First-principles data

At the r²SCAN level, NaMnSb [P4/nmm] shows a hole effective mass in the heaviest direction of 4.89 m_e, a valence-band DOS effective mass of 2.35 m_e, a splitting between the top two valence bands at the VBM of 0.00 eV and a smallest energy separation to the next band among states near the valence band maximum of 0.00 eV. At the r²SCAN level, antimony(III) oxide [Fd-3m] shows a hole effective mass in the heaviest direction of 4.38 m_e, a splitting between the top two valence bands at the VBM of 0.18 eV, a minimum energy separation to the next conduction band for states near the CBM of 0.00 eV, a smallest energy separation to the next band among states near the valence band maximum of 0.00 eV, an energy of the lowest opposite-spin conduction state above the conduction band minimum of 0.00 eV and an absolute VBM offset between spin channels of 0.00 eV. According to r2SCAN+rVV10, boron thiophosphate [I222] has a hole effective mass in the heaviest direction of 4.52 m_e, a splitting between the top two valence bands at the VBM of 1.13 eV, a minimum energy separation to the next conduction band for states near the CBM of 0.93 eV, a smallest energy separation to the next band among states near the valence band maximum of 0.78 eV and a limited conduction-band density-of-states mass of 1.63 m_e. At the r²SCAN level, Tl4TiO4 [I41/a] shows a hole effective mass in the heaviest direction of 9.51 m_e, a splitting between the top two valence bands at the VBM of 0.30 eV, a minimum energy separation to the next conduction band for states near the CBM of 0.05 eV, a smallest energy separation to the next band among states near the valence band maximum of 0.04 eV, an energy of the lowest opposite-spin conduction state above the conduction band minimum of 0.00 eV and an absolute VBM offset between spin channels of 0.00 eV. At the r2SCAN+rVV10 level, chalcopyrite lithium indium telluride shows a hole effective mass in the heaviest direction of 0.74 m_e, a splitting between the top two valence bands at the VBM of 0.09 eV, a minimum energy separation to the next conduction band for states near the CBM of 0.58 eV, a smallest energy separation to the next band among states near the valence band maximum of 0.02 eV, an energy of the lowest opposite-spin conduction state above the conduction band minimum of 0.00 eV and an absolute VBM offset between spin channels of 0.00 eV. At the r²SCAN level, CaGa2P2 [P63/mmc] shows a hole effective mass in the heaviest direction of 0.40 m_e, a splitting between the top two valence bands at the VBM of 1.44 eV, a minimum energy separation to the next conduction band for states near the CBM of 0.00 eV, a smallest energy separation to the next band among states near the valence band maximum of 1.34 eV and an average effective mass of the heavier carrier of 0.35 m_e. According to r²SCAN, SrP2 [P21/c] has a hole effective mass in the heaviest direction of 2.47 m_e, a splitting between the top two valence bands at the VBM of 0.46 eV, a minimum energy separation to the next conduction band for states near the CBM of 0.19 eV, a smallest energy separation to the next band among states near the valence band maximum of 0.21 eV, an energy of the lowest opposite-spin conduction state above the conduction band minimum of 0.00 eV and an absolute VBM offset between spin channels of 0.00 eV. According to r2SCAN+rVV10, Mg2BiI [P-3m1] (remark: or more) has a hole effective mass in the heaviest direction of 50 m_e. According to r2SCAN+rVV10, Ag4I3Br [Pm-3m] has a hole effective mass in the heaviest direction of 0.49 m_e, a splitting between the top two valence bands at the VBM of 0.00 eV, a minimum energy separation to the next conduction band for states near the CBM of 0.48 eV, a smallest energy separation to the next band among states near the valence band maximum of 0.00 eV, a heaviest directional mass among electrons and holes of 0.49 m_e and a larger of the electron and hole density-of-states effective masses of 1.51 m_e. At the r²SCAN level, LiCaSb [P-62m] shows a hole effective mass in the heaviest direction of 0.76 m_e, a splitting between the top two valence bands at the VBM of 0.09 eV, a minimum energy separation to the next conduction band for states near the CBM of 0.88 eV, a smallest energy separation to the next band among states near the valence band maximum of 0.01 eV, an energy of the lowest opposite-spin conduction state above the conduction band minimum of 0.00 eV and an absolute VBM offset between spin channels of 0.00 eV. According to r²SCAN, ZnTiN2 [Pna21] has a hole effective mass in the heaviest direction of 9.06 m_e, a splitting between the top two valence bands at the VBM of 0.08 eV, a minimum energy separation to the next conduction band for states near the CBM of 0.17 eV, a smallest energy separation to the next band among states near the valence band maximum of 0.00 eV, an average effective mass of the heavier carrier of 1.66 m_e and a heavier-to-lighter carrier mean effective mass ratio of 1.47. According to r²SCAN, Ba2AlSbO6 [Fm-3m] has a hole effective mass in the heaviest direction of 1.81 m_e, a splitting between the top two valence bands at the VBM of 0.00 eV, a minimum energy separation to the next conduction band for states near the CBM of 3.45 eV, a smallest energy separation to the next band among states near the valence band maximum of 0.00 eV, an energy of the lowest opposite-spin conduction state above the conduction band minimum of 0.00 eV and an absolute VBM offset between spin channels of 0.00 eV. According to r²SCAN, potassium peroxide [Immm] has a hole effective mass in the heaviest direction of 8.49 m_e, a splitting between the top two valence bands at the VBM of 0.34 eV, a minimum energy separation to the next conduction band for states near the CBM of 2.04 eV and a smallest energy separation to the next band among states near the valence band maximum of 0.02 eV. According to r²SCAN, Li4Mn2CuAs3 [P63/mmc] (remark: or more) has a hole effective mass in the heaviest direction of 50 m_e. According to r2SCAN+rVV10, CsNaSn2O3 [R32] has a hole effective mass in the heaviest direction of 0.66 m_e, a splitting between the top two valence bands at the VBM of 2.41 eV, a minimum energy separation to the next conduction band for states near the CBM of 0.27 eV and a smallest energy separation to the next band among states near the valence band maximum of 2.30 eV. At the r2SCAN+rVV10 level, NaCdO(OH) [Cmcm] (remark: or more) shows a hole effective mass in the heaviest direction of 50 m_e. At the r2SCAN+rVV10 level, InSb2Se4Br [P3m1] shows a hole effective mass in the heaviest direction of 0.72 m_e, a splitting between the top two valence bands at the VBM of 0.86 eV, a minimum energy separation to the next conduction band for states near the CBM of 0.72 eV, a smallest energy separation to the next band among states near the valence band maximum of 0.40 eV and a hole effective mass averaged in the layer plane of 0.45 m_e. According to r2SCAN+rVV10, CsBi2CuS4 [Cmc21] has a hole effective mass in the heaviest direction of 7.50 m_e, a splitting between the top two valence bands at the VBM of 0.00 eV, a minimum energy separation to the next conduction band for states near the CBM of 0.00 eV, a smallest energy separation to the next band among states near the valence band maximum of 0.00 eV and an average effective mass of the heavier carrier of 1.67 m_e. At the r²SCAN level, Sr3HgTa2O9 [P-3m1] shows a hole effective mass in the heaviest direction of 0.98 m_e, a splitting between the top two valence bands at the VBM of 0.10 eV, a minimum energy separation to the next conduction band for states near the CBM of 0.66 eV and a smallest energy separation to the next band among states near the valence band maximum of 0.00 eV. At the r²SCAN level, CaCd2P2 [P-3m1] shows a hole effective mass in the heaviest direction of 0.58 m_e, a splitting between the top two valence bands at the VBM of 0.00 eV, a minimum energy separation to the next conduction band for states near the CBM of 0.09 eV, a smallest energy separation to the next band among states near the valence band maximum of 0.00 eV, an energy of the lowest opposite-spin conduction state above the conduction band minimum of 0.00 eV and an absolute VBM offset between spin channels of 0.00 eV. According to r²SCAN, scheelite thorium germanate has a hole effective mass in the heaviest direction of 4.68 m_e, a splitting between the top two valence bands at the VBM of 0.00 eV, a minimum energy separation to the next conduction band for states near the CBM of 0.75 eV and a smallest energy separation to the next band among states near the valence band maximum of 0.00 eV. At the r2SCAN+rVV10 level, Sr2CaH6 [P-3m1] shows a hole effective mass in the heaviest direction of 0.37 m_e, a splitting between the top two valence bands at the VBM of 1.80 eV, a minimum energy separation to the next conduction band for states near the CBM of 1.39 eV and a smallest energy separation to the next band among states near the valence band maximum of 1.60 eV. According to r²SCAN, MoTe4I [P-1] has a hole effective mass in the heaviest direction of 1.97 m_e, a splitting between the top two valence bands at the VBM of 0.38 eV, a minimum energy separation to the next conduction band for states near the CBM of 0.58 eV, a smallest energy separation to the next band among states near the valence band maximum of 0.26 eV and a mean intralayer effective mass of holes with the r²SCAN functional of 0.58 m_e. According to r²SCAN, LaCuTeS [P21/c] has a hole effective mass in the heaviest direction of 0.96 m_e, a splitting between the top two valence bands at the VBM of 0.02 eV, a minimum energy separation to the next conduction band for states near the CBM of 0.92 eV, a smallest energy separation to the next band among states near the valence band maximum of 0.00 eV and a hole Fermi surface complexity factor of 1.5. At the r2SCAN+rVV10 level, cesium silver antimony iodide double perovskite shows a hole effective mass in the heaviest direction of 0.32 m_e, a splitting between the top two valence bands at the VBM of 0.90 eV, a minimum energy separation to the next conduction band for states near the CBM of 2.36 eV, a smallest energy separation to the next band among states near the valence band maximum of 0.80 eV, a heaviest directional mass among electrons and holes of 0.32 m_e and a larger of the electron and hole density-of-states effective masses of 0.91 m_e. According to r2SCAN+rVV10, TaSeS3 [P-1] has a hole effective mass in the heaviest direction of 6.08 m_e, a splitting between the top two valence bands at the VBM of 1.95 eV, a minimum energy separation to the next conduction band for states near the CBM of 0.42 eV and a smallest vertical energy distance from the hole band to the next band near the VB edge of 1.45 eV. According to r2SCAN+rVV10, TlSr2BiS4 [Cmmm] has a hole effective mass in the heaviest direction of 0.24 m_e, a splitting between the top two valence bands at the VBM of 1.72 eV, a minimum energy separation to the next conduction band for states near the CBM of 0.58 eV, a smallest energy separation to the next band among states near the valence band maximum of 1.35 eV and an average effective mass of the heavier carrier of 0.20 m_e. At the r²SCAN level, BaCdGeS4 [I-4] shows a hole effective mass in the heaviest direction of 1.22 m_e, a splitting between the top two valence bands at the VBM of 0.67 eV, a minimum direct CB1–CB2 splitting near the CBM of 1.57 eV and a smallest energy separation to the next band among states near the valence band maximum of 0.61 eV. According to r²SCAN, NaCdAs [Pca21] has a hole effective mass in the heaviest direction of 1.05 m_e, a splitting between the top two valence bands at the VBM of 0.26 eV, a minimum energy separation to the next conduction band for states near the CBM of 0.48 eV, a smallest energy separation to the next band among states near the valence band maximum of 0.17 eV and an average effective mass of the heavier carrier of 0.56 m_e. According to r²SCAN, cadmium hydroxybromide [Pnma] has a hole effective mass in the heaviest direction of 26.45 m_e, a valence-band DOS effective mass of 2.89 m_e, a splitting between the top two valence bands at the VBM of 0.07 eV, a smallest energy separation to the next band among states near the valence band maximum of 0.00 eV and a mean in-plane effective mass of electrons me* of 0.29 m_e. At the a calculation of effective masses (r2SCAN on HSE06's structure, without spin-orbit coupling) level, LiSi(CN2)N [P3m1] (remark: or more) shows a hole effective mass in the heaviest direction of 50 m_e. At the r²SCAN level, Rb2InCrBr6 [P-1] shows a hole effective mass in the heaviest direction of 0.75 m_e, a splitting between the top two valence bands at the VBM of 0.62 eV, a minimum energy separation to the next conduction band for states near the CBM of 0.01 eV and a smallest energy separation to the next band among states near the valence band maximum of 0.41 eV.